DFT results

Q: What does r2SCAN give for Ti3VSe6 (R-3)?
A: The Pugh's ductility index (B/G) is 1.27, the longitudinal wave speed c_L is 4.66 km s⁻¹, the v_t is 2.89 km s⁻¹, the average sound velocity is 3.19 km s⁻¹, the Θ_D is 346 K and the theoretical minimum κ_L is 0.77 W/m-K.

Q: What does r2SCAN+rVV10 give for KTcBrCl6 (C2)?
A: The Bader partial charge averaged over K sites is 0.89 e, the Bader partial charge averaged over Tc sites is 1.70 e, the Bader partial charge averaged over Br sites is 0.20 e and the Bader partial charge averaged over Cl sites is -0.46 e.

Q: What does r2SCAN+rVV10 give for InCuY2Te4 (Cmcm)?
A: The Bader partial charge averaged over Y sites is 1.84 e, the Bader partial charge averaged over Cu sites is 0.16 e, the Bader partial charge averaged over In sites is 0.60 e and the Bader partial charge averaged over Te sites is -1.11 e.

Task: estimate the r2SCAN result for ZnSc3C (Pm-3m).
Answer: real part of the dielectric function at 633 nm 14 and absorptive part ε_2 of the complex permittivity for 633 nm light 11

Q: What does r2SCAN+U give for Ba2MnV2O9H (P21/m)?
A: The stiffness matrix element C46 is 0.9 GPa.

Task: estimate the r2SCAN result for Au9AgMg2 (P4/mmm).
Answer: product of resistivity and electron mean free path along the least favourable axis 10.5 ×10⁻¹⁶ Ω m²

Task: estimate the r2SCAN result for La2Cu3GaAl4 (P-4m2).
Answer: stiffness matrix element C11 166 GPa, stiffness matrix element C12 32.1 GPa, stiffness matrix element C13 67.1 GPa, stiffness matrix element C33 129 GPa, stiffness matrix element C44 55.4 GPa and stiffness matrix element C66 43.9 GPa

Q: What does r2SCAN give for Cr2LaP2 (I4/mmm)?
A: The Cr quadrupolar coupling constant C_Q (absolute value) is 9.71 MHz, the highest zero-field quadrupole resonance frequency of the Cr nuclei is 4.86 MHz, the EFG V_zz (P) is 2.79 ×10²¹ V/m² and the P-site field-gradient asymmetry parameter is 0.00.

Task: estimate the r2SCAN result for Sn2In3Mg3 (Pmmm).
Answer: calculated energy band gap 0.00 eV

Task: estimate the r2SCAN result for Ni2ZrGe3 (I4/mmm).
Answer: density of states at the Fermi energy 0.31 per eV per atom

Task: estimate the r2SCAN+U result for Mo2GdFrO8 (P-3m1).
Answer: volume magnetization μ_0M 0.30 T

Q: What does r2SCAN give for Co2MnLa2 (Immm)?
A: The enthalpy of formation is 0.07 eV/atom.